Computed values

| Formula | Space group | System | Functional | Remark | Result |
|---|---|---|---|---|---|
| CsNa<sub>3</sub>S<sub>2</sub> | C2/m, monoclinic | cell parameters taken from CsAg<sub>3</sub>S<sub>2</sub> | PET-OMat-S (machine-learned potential) | - | lowest Γ-point phonon frequency excluding acoustic modes (imaginary reported as negative) 42.44 cm^-1 |
| Al<sub>2</sub>AsP | R3m, rhombohedral | - | r2SCAN+D3(BJ) | - | lowest Γ-point phonon frequency excluding acoustic modes (imaginary reported as negative) 94.82 cm^-1 |
| double perovskite strontium magnesium tungstate | I4/m, tetragonal | -1% (001) biaxial strain | PET-OMat-S (machine-learned potential) | - | lowest Γ-point phonon frequency excluding acoustic modes (imaginary reported as negative) 49.46 cm^-1 |
| CoRuSi<sub>6</sub>Ti | Imm2, orthorhombic | - | SevenNet-l3i5 (machine-learned potential) | - | lowest Γ-point phonon frequency excluding acoustic modes (imaginary reported as negative) 127.8 cm^-1 |
| In4Ga2As3Sb3 | P3m1 | - | PET-MAD-S 1.6 (machine-learned potential) | - | lowest Γ-point phonon frequency excluding acoustic modes (imaginary reported as negative) 25.87 cm^-1 |
| As<sub>2</sub>GaIn<sub>2</sub>P | Imm2, orthorhombic | +0.5% (100) biaxial strain | DFT (PBE) | - | lowest Γ-point phonon frequency excluding acoustic modes (imaginary reported as negative) 50.76 cm^-1 |
| O<sub>4</sub>SiSn | Pmn2<sub>1</sub>, orthorhombic | +1.5% (100) biaxial strain | DFT (PBEsol) | - | lowest Γ-point phonon frequency excluding acoustic modes (imaginary reported as negative) 121.5 cm^-1; average high-frequency dielectric constant 4.136; polarization-averaged long-wavelength refractive index 2.034 |
| MgTe<sub>6</sub>Zn<sub>5</sub> | Cm, monoclinic | - | MACE-MPA-0 (machine-learned potential) | - | lowest Γ-point phonon frequency excluding acoustic modes (imaginary reported as negative) 40.70 cm^-1 |
| GaS (gallium(II) sulfide) | - | isolated sheet, in-plane uniaxial ε = +1.5%, ⊥ shortest lattice translation | DFT (PBE) | - | lowest Γ-point phonon frequency excluding acoustic modes (imaginary reported as negative) 67.37 cm^-1 |
| Si<sub>2</sub>VW | Pmmm, orthorhombic | - | DFT (PBE) | - | lowest Γ-point phonon frequency excluding acoustic modes (imaginary reported as negative) -128.9 cm^-1 |
| Fe<sub>3</sub>Mn<sub>2</sub>Ni<sub>5</sub> | P2/m, monoclinic | - | MEAM (force field) | doubtful: it relaxed to a cell whose proportions differ from the given one's by over 8% | lowest Γ-point phonon frequency excluding acoustic modes (imaginary reported as negative) -44.18 cm^-1 |
| GePtZr | F-43m, cubic | - | DFT (PBE) | - | lowest Γ-point phonon frequency excluding acoustic modes (imaginary reported as negative) 170.5 cm^-1; average high-frequency dielectric constant 17.82; polarization-averaged long-wavelength refractive index 4.221; refractive index difference n<sub>e</sub> − n<sub>o</sub> 0.000 |
| Li<sub>2</sub>HfO<sub>3</sub> (lithium hafnate) | C2/m, monoclinic | +3% (001) biaxial strain | DFT-LDA | - | lowest Γ-point phonon frequency excluding acoustic modes (imaginary reported as negative) 167.8 cm^-1; average high-frequency dielectric constant 3.773; polarization-averaged long-wavelength refractive index 1.942 |
| CaO<sub>9</sub>Pb<sub>2</sub>Ti<sub>3</sub> | P4mm, tetragonal | - | MACE-MPA-0+D3(BJ) (machine-learned potential) | - | lowest Γ-point phonon frequency excluding acoustic modes (imaginary reported as negative) 34.46 cm^-1 |
| Bi2FeAlO6 | R3 | - | MACE-MPA-0 (machine-learned potential) | not the ground state | lowest Γ-point phonon frequency excluding acoustic modes (imaginary reported as negative) 77.12 cm^-1 |
| monteponite (cadmium oxide) | - | +1.6% axial strain in the [110] direction | PET-OMat-S (machine-learned potential) | - | lowest Γ-point phonon frequency excluding acoustic modes (imaginary reported as negative) 214.2 cm^-1 |